Calculated properties

Calculations on hexagonal YPtP [P-6m2] (temperature: 1600) with PET-MAD yield a difference between the largest and the smallest expansion along the cell's axes, from 300 K to 1600 K, in dynamics under a universal potential of 2.0 10⁻⁶/K.